First-principles data

Mo2S2SeTe, P-for-S substitution (site 1 of 2) in a sheet, 1 in 12 by r2SCAN (remark: doubtful) -> WF 5.21 eV
orthorhombic CoPt2 in Cmcm, (001) face, 5.7 Å film by optPBE-vdW -> WF 5.51 eV
tetragonal Co2ZnAl3 in P4/mmm, (101) face, 8.2 Å film by HSE06 (remark: doubtful) -> WF 4.10 eV
tetragonal Zr4TaC4 in I4/m, (100) face, 14.5 Å film by HSE06 -> WF 3.19 eV
tetragonal Mg2Rh2Si in P4/mbm, (100) face, 9.1 Å film by r2SCAN -> WF 3.63 eV
Ti4C2GeSn in P-6m2, (11-20) surface, 7.8 Å film by PBEsol -> WF 3.66 eV
tetragonal YIr4Ga6 in I-42m, (001) face, 9.2 Å film by HSE06 -> WF 4.58 eV
Ti2Ru in Cmcm, (010) surface, 13.2 Å film by r2SCAN -> WF 4.41 eV